Task: estimate the r2SCAN meta-GGA result for an In atom (bonded to 5 O at 2.04 to 2.31 Å) in low-density amorphous InGaZnO4 (5.24 g/cm³) (defect-free quenched configuration #4) (remark: such values missed their lab check, which had only other elements; a learned potential made the glass).
Answer: C_Q (e²qQ/h) of ¹¹⁵In -372 MHz and electric field gradient asymmetry parameter 0.57

Q: What does HSE06 on r2SCAN geometries give for an In atom (bonded to 6 O; 3.92 Å from the defect) at an O vacancy holding one H (charge -1; as H on metal; the missing O was bonded to 3 In and 1 Zn; nearest metals Zn at 1.9 Å, In at 2.2 Å, In at 2.6 Å, In at 3.1 Å and Zn at 3.7 Å) in amorphous In-Ga-Zn oxide (In:Ga:Zn = 1:1:2) (remark: such values missed their lab check, which had only other elements; a learned potential made the glass; metals trap two of the electrons, and in HSE06 such forms are almost never as stable as charge +1; includes a lasting rearrangement of the glass)?
A: The C_Q (e²qQ/h) of ¹¹⁵In is 174 MHz.

Task: estimate the r2SCAN with semicore states result for an In atom (bonded to 5 O at 2.02 to 2.21 Å) in amorphous multicomponent oxide with In, Ga and Zn cations in a mole ratio of 5:1:3 (defect-free quenched configuration #2) (remark: such values missed their lab check, which had only other elements; a learned potential made the glass; the sign means little, as η is near 1).
Answer: C_Q (e²qQ/h) of ¹¹⁵In 207 MHz

Task: estimate the LAK on r2SCAN geometries result for an In atom (neighbours O at 2.06, 2.12, 2.16 and 2.18 Å; H at 1.87 Å; nearest metal Zn at 3.08 Å; 1.87 Å from the defect) at an O vacancy holding one H (charge +1; as H on metal; the missing O was bonded to 3 In; nearest metals In at 2.1 Å, In at 2.2 Å, In at 2.6 Å, Zn at 3.3 Å and Zn at 3.5 Å) in amorphous In-Ga-Zn oxide (In:Ga:Zn = 3:1:2) (remark: such values missed their lab check, which had only other elements; a learned potential made the glass).
Answer: C_Q (e²qQ/h) of ¹¹⁵In 97 MHz and electric field gradient asymmetry parameter 0.79

Task: estimate the LAK on r2SCAN geometries result for an In atom (bonded to 4 O; to 5 O without the defect; 2.22 Å from the defect) at an O vacancy (charge 0; the missing O was bonded to 3 In and 1 Zn; nearest metals Zn at 1.7 Å, In at 1.8 Å, In at 2.2 Å, In at 2.6 Å and Zn at 3.5 Å) in amorphous multicomponent oxide with In, Ga and Zn cations in a mole ratio of 2:1:1 (remark: such values missed their lab check, which had only other elements; a learned potential made the glass).
Answer: C_Q (e²qQ/h) of ¹¹⁵In -245 MHz

Q: What does r2SCAN meta-GGA give for an In atom (bonded to 4 O and 1 H; to 5 O without the defect; 1.90 Å from the defect) at an O vacancy holding one H (charge +1; as H on metal; the missing O was bonded to 1 In and 3 Zn; nearest metals Zn at 1.9 Å, In at 1.9 Å, Zn at 2.1 Å, Zn at 2.6 Å and Zn at 3.3 Å) in amorphous In-Zn-O with In:Zn = 1:1 (remark: such values missed their lab check, which had only other elements; a learned potential made the glass)?
A: The C_Q (e²qQ/h) of ¹¹⁵In is 198 MHz and the electric field gradient asymmetry parameter is 0.27.

Task: estimate the r2SCAN meta-GGA result for an In atom (bonded to 6 O; 3.16 Å from the defect) at interstitial H (charge -1; as a hydroxyl; nearest metals In at 2.6 Å, In at 2.7 Å, In at 2.7 Å, In at 3.2 Å and In at 3.2 Å) in amorphous In2O3 (remark: such values missed their lab check, which had only other elements; a learned potential made the glass; it may ionize in a larger cell; metals trap two of the electrons, and in HSE06 such forms are almost never as stable as charge +1; includes a lasting rearrangement of the glass).
Answer: C_Q (e²qQ/h) of ¹¹⁵In -130 MHz and electric field gradient asymmetry parameter 0.49

Q: What does LAK on r2SCAN geometries give for an In atom (bonded to 5 O; 2.92 Å from the defect) at interstitial H (charge -1; as a hydroxyl; nearest metals In at 2.7 Å, In at 2.8 Å, In at 2.9 Å, In at 3.0 Å and Zn at 3.1 Å) in amorphous multicomponent oxide with In, Ga and Zn cations in a mole ratio of 3:1:1 (remark: such values missed their lab check, which had only other elements; a learned potential made the glass; metals trap two of the electrons, and in HSE06 such forms are almost never as stable as charge +1; includes a lasting rearrangement of the glass; the sign means little, as η is near 1)?
A: The C_Q (e²qQ/h) of ¹¹⁵In is 186 MHz.

Task: estimate the HSE06 on r2SCAN geometries result for an In atom (bonded to 5 O; to 6 O without the defect; 2.28 Å from the defect) at an O vacancy (charge +2; the missing O was bonded to 3 In; nearest metals In at 2.3 Å, In at 2.3 Å, In at 2.5 Å, In at 3.1 Å and In at 3.2 Å) in amorphous In-Ga-Zn oxide (In:Ga:Zn = 10:1:1) (remark: such values missed their lab check, which had only other elements; a learned potential made the glass).
Answer: C_Q (e²qQ/h) of ¹¹⁵In 380 MHz

Task: estimate the r2SCAN meta-GGA result for an In atom (bonded to 5 O; 3.78 Å from the defect) at interstitial H (charge +1; as a hydroxyl; nearest metals Zn at 2.3 Å, Zn at 2.5 Å, In at 2.5 Å, In at 2.7 Å and In at 2.9 Å) in amorphous multicomponent oxide with In, Ga and Zn cations in a mole ratio of 5:1:6 (remark: such values missed their lab check, which had only other elements; a learned potential made the glass).
Answer: C_Q (e²qQ/h) of ¹¹⁵In -216 MHz and electric field gradient asymmetry parameter 0.12

Q: What does HSE06 on r2SCAN geometries give for an In atom (bonded to 5 O; 3.90 Å from the defect) at an O vacancy holding one H (charge +1; as H on metal; the missing O was bonded to 1 In and 3 Ga; nearest metals Ga at 1.8 Å, In at 2.0 Å, Ga at 2.5 Å, Ga at 2.7 Å and Ga at 3.0 Å) in amorphous In-Ga oxide (In:Ga = 1:1) (remark: such values missed their lab check, which had only other elements; a learned potential made the glass)?
A: The C_Q (e²qQ/h) of ¹¹⁵In is 189 MHz.

Q: What does r2SCAN with semicore states give for an In atom (bonded to 5 O at 2.07 to 2.32 Å) in amorphous multicomponent oxide with In, Ga and Zn cations in a mole ratio of 2:1:2 (defect-free quenched configuration #1) (remark: such values missed their lab check, which had only other elements; a learned potential made the glass)?
A: The C_Q (e²qQ/h) of ¹¹⁵In is 268 MHz.

Q: What does r2SCAN meta-GGA give for an In atom (bonded to 5 O; to 6 O without the defect; 2.52 Å from the defect) at an O vacancy holding one H (charge +1; as H on metal; the missing O was bonded to 3 In and 1 Ga; nearest metals Ga at 1.7 Å, In at 2.2 Å, In at 2.5 Å, Ga at 3.3 Å and In at 3.4 Å) in amorphous In-Ga-O with In:Ga = 3:1 (remark: such values missed their lab check, which had only other elements; a learned potential made the glass)?
A: The C_Q (e²qQ/h) of ¹¹⁵In is 131 MHz and the electric field gradient asymmetry parameter is 0.69.

Task: estimate the r2SCAN meta-GGA result for an In atom (bonded to 6 O at 2.05 to 2.26 Å) in amorphous multicomponent oxide with In, Ga and Zn cations in a mole ratio of 4:1:1 (defect-free quenched configuration #3) (remark: such values missed their lab check, which had only other elements; a learned potential made the glass).
Answer: C_Q (e²qQ/h) of ¹¹⁵In -126 MHz and electric field gradient asymmetry parameter 0.65

Task: estimate the HSE06 on r2SCAN geometries result for an In atom (neighbours O at 2.11, 2.23, 2.24, 2.25 and 2.62 Å; H at 1.73 Å; nearest metal Ga at 3.12 Å; 1.73 Å from the defect) at interstitial H (charge -1; as H on metal; nearest metals In at 1.7 Å, Ga at 2.6 Å, Zn at 2.7 Å, Ga at 2.8 Å and Zn at 3.1 Å) in amorphous multicomponent oxide with In, Ga and Zn cations in a mole ratio of 2:1:3 (remark: such values missed their lab check, which had only other elements; a learned potential made the glass; usually not the lowest form at this charge; includes a lasting rearrangement of the glass).
Answer: C_Q (e²qQ/h) of ¹¹⁵In -494 MHz and electric field gradient asymmetry parameter 0.38